First-principles data

rev-vdW-DF2 predicts that the elementary step *N2H4 → 2 *NH2 on Ru(0001) in the presence of 9.8 preadsorbed CO species per nm² (1.02 nm² cell) has a transition-state N–N bond length for the bond being broken of 2.15 angstrom, an abs(ν_imag) at the TS, rigid slab of 243 cm⁻¹, a net QTAIM charge on the adsorbate in the transition state of -0.09 e and a ΔZPE‡ (forward) of -0.16 eV.